First-principles data

Formula, Symmetry, Method, Remark, Alloy formation enthalpy from the Cmc21 parent compounds Ag2SnS2Se and Cu2SnS2Se [meV/atom]
CuAgSnS2Se, P2_1, HSE06, doubtful: it includes the strain energy of another functional's geometry, 1.432
Cu3AgSn2S4Se2, P1, HSE06, doubtful: it includes the strain energy of another functional's geometry, 4.766